{"formula": "amorphous Al2O3 surface bearing 7.2 OH groups per nm²", "case": "reaction O-H* + GaCl3 → O-GaCl2* + HCl at a full inhibitor layer of aniline (bound by aniline + OH* → C6H6N* + H2O; 4.5 per nm²), 1.11 nm² supercell", "xc": "r2SCAN+rVV10", "remark": "one patch of a glass that a learned potential made; the slab has a lower form", "reacting H-Cl distance at the transition state [Å]": 1.69, "reacting Ga-O distance at the transition state (shorter of two) [Å]": 2.14, "reacting Ga-O distance at the transition state (longer of two) [Å]": 3.14, "reacting O-H distance at the transition state [Å]": 1.10, "reacting Ga-Cl distance at the transition state [Å]": 2.57}
{"formula": "amorphous HfO2 surface bearing 6.7 OH groups per nm²", "case": "reaction [C3H3N2]H* + HfCl4 → [C3H3N2]HfCl3* + HCl at a full inhibitor layer of imidazole (bound by imidazole + OH* → C3H3N2* + H2O; 3.3 per nm²), 1.19 nm² supercell", "xc": "r2SCAN+rVV10", "remark": "an unconfirmed saddle; one patch of a glass that a learned potential made", "reacting H-Cl distance at the transition state [Å]": 1.42, "reacting Hf-N distance at the transition state [Å]": 2.35, "reacting N-H distance at the transition state [Å]": 1.50, "reacting Hf-Cl distance at the transition state [Å]": 2.69}
{"formula": "amorphous SiO2 surface bearing 4.1 OH groups per nm²", "case": "reaction O-H* + HfCl4 → O-HfCl3* + HCl at a full inhibitor layer of (dimethylamino)dimethyl(octyl)silane (bound by SiMe2(nOct)(NMe2) + H* → SiC10H23* + C2H7N; 2.8 per nm²), 1.45 nm² supercell", "xc": "r2SCAN+rVV10", "remark": "one patch of a glass that a learned potential made; the slab has a lower form", "reacting H-Cl distance at the transition state [Å]": 1.35, "reacting Hf-O distance at the transition state [Å]": 2.07, "reacting O-H distance at the transition state [Å]": 1.60, "reacting Hf-Cl distance at the transition state [Å]": 2.62}
{"formula": "model ruthenium native oxide, disordered RuO2 on Ru(0001), OH density 3.8 per nm²", "case": "reaction O-H* + HfCl4 → O-HfCl3* + HCl at a full inhibitor layer of butanethiol (bound by BuSH + OH* → C4H9S* + H2O; 3.8 per nm²), less one molecule per cell,, 1.57 nm² supercell", "xc": "r2SCAN+rVV10", "remark": "its electronic state is in doubt; one patch of a glass that a learned potential made; the reference layer relaxed to a lower form", "reacting H-Cl distance at the transition state [Å]": 1.39, "reacting Hf-O distance at the transition state [Å]": 1.95, "reacting O-H distance at the transition state [Å]": 1.48, "reacting Hf-Cl distance at the transition state [Å]": 2.80}
{"formula": "a-WO3 with 4.1 OH/nm² (W native oxide model)", "case": "reaction O-H* + HfCl4 → O-HfCl3* + HCl at a full inhibitor layer of butylphosphonic acid (bound by BuPO3H2 + OH* → PC4H10O3* + H2O; 1.4 per nm²), less one molecule per cell,, 1.46 nm² supercell", "xc": "r2SCAN+rVV10", "remark": "one patch of a glass that a learned potential made", "reacting H-Cl distance at the transition state [Å]": 1.44, "reacting Hf-O distance at the transition state [Å]": 2.09, "reacting O-H distance at the transition state [Å]": 1.36, "reacting Hf-Cl distance at the transition state [Å]": 2.67}
{"formula": "hydroxylated rutile SnO2(110) surface, terminal OH density 4.7 nm⁻² and bridging OH density 4.7 nm⁻²", "case": "reaction O-H* + MoCl5 → O-MoCl4* + HCl at a full inhibitor layer of (dimethylamino)trimethylsilane (bound by SiMe3(NMe2) + H* → SiC3H9* + C2H7N; 2.3 per nm²), less one molecule per cell,, 1.29 nm² supercell", "xc": "r2SCAN+rVV10", "remark": "sensitive to the slab's thickness", "reacting H-Cl distance at the transition state [Å]": 1.52, "reacting Mo-O distance at the transition state [Å]": 1.87, "reacting O-H distance at the transition state [Å]": 1.26, "reacting Mo-Cl distance at the transition state [Å]": 2.66}